Computed values

Within HISS, an O vacancy near the interface of orthorhombic Hf0.5Zr0.5O2(100) on amorphous SiO2 (4.6 Å into the amorphous SiO2 from interface 2, at a site bonded to 2 Si) (remark: one site in one model; a metastable level in HSE06; the same calculation in HSE06 missed its lab check) is found to have a transition level above valence band of orthorhombic Hf0.5Zr0.5O2 (+1/0) of 1.40 eV.